Calculated properties

1. ThAsBr in Pmmn: r2SCAN+rVV10 calculated density 6.46 g cm⁻³, decomposition energy ΔE_d (compound minus competing phases) 187 meV/atom, E_coh per atom 5.21 eV atom⁻¹
2. Ga9Pd2Rh5La in No. 107: r²SCAN calculated density 9.43 g cm⁻³, decomposition energy ΔE_d (compound minus competing phases) 37 meV/atom, E_coh per atom 4.52 eV atom⁻¹, Fermi-level density of states 0.31 per eV per atom
3. TlSbTe2 in No. 194: r²SCAN calculated density 6.94 g cm⁻³, decomposition energy ΔE_d (compound minus competing phases) 26 meV/atom, E_coh per atom 2.52 eV atom⁻¹, Fermi-level density of states 0.01 per eV per atom [expt.: TlSbTe2 (R-3m): density 7.26 g/cm³]
4. RbAuSe2O8 in No. 12: r2SCAN+rVV10 calculated density 5.22 g cm⁻³, decomposition energy ΔE_d (compound minus competing phases) -16 meV/atom, E_coh per atom 3.57 eV atom⁻¹
5. MoTiBa2O6 in No. 225: r²SCAN calculated density 6.56 g cm⁻³, E_coh per atom 6.16 eV atom⁻¹, Fermi-level density of states 0.254 per eV per atom
6. LuAlF6 in Pn-3: r²SCAN calculated density 4.49 g cm⁻³, decomposition energy ΔE_d (compound minus competing phases) 30 meV/atom, E_coh per atom 5.75 eV atom⁻¹
7. Ba3SnO3Te in P63mc: r²SCAN calculated density 5.33 g cm⁻³, decomposition energy ΔE_d (compound minus competing phases) 88 meV/atom, E_coh per atom 4.82 eV atom⁻¹
8. Th3Si3BH2 in No. 189: r²SCAN calculated density 7.80 g cm⁻³, decomposition energy ΔE_d (compound minus competing phases) 115 meV/atom, E_coh per atom 5.32 eV atom⁻¹, Fermi-level density of states 0.34 per eV per atom
9. Ga2MgS4 in No. 82: r2SCAN+rVV10 calculated density 3.17 g cm⁻³, decomposition energy ΔE_d (compound minus competing phases) 13 meV/atom, E_coh per atom 3.96 eV atom⁻¹
10. beta-CsCl: rev-vdW-DF2 calculated density 3.36 g cm⁻³ [expt.: density 3.23 g/cm³ (halite type, high-temperature phase)]
11. In2GeAs2 in No. 44: r²SCAN calculated density 5.48 g cm⁻³, decomposition energy ΔE_d (compound minus competing phases) 50 meV/atom, E_coh per atom 3.15 eV atom⁻¹
12. PdNaSi in No. 129: r²SCAN calculated density 4.36 g cm⁻³, decomposition energy ΔE_d (compound minus competing phases) 53 meV/atom, E_coh per atom 3.67 eV atom⁻¹, Fermi-level density of states 0.28 per eV per atom
13. Li3NiUO5 in Cm: r²SCAN calculated density 6.54 g cm⁻³, decomposition energy ΔE_d (compound minus competing phases) 13 meV/atom, E_coh per atom 5.39 eV atom⁻¹
14. VO2F in No. 9: PBEsol calculated density 3.36 g cm⁻³
15. Th2YSb2Te in No. 156: r²SCAN calculated density 8.14 g cm⁻³, decomposition energy ΔE_d (compound minus competing phases) 22 meV/atom, E_coh per atom 5.13 eV atom⁻¹, Fermi-level density of states 0.68 per eV per atom
16. BaCa2TiO5 in Immm: r²SCAN calculated density 4.61 g cm⁻³, decomposition energy ΔE_d (compound minus competing phases) 35 meV/atom, E_coh per atom 6.08 eV atom⁻¹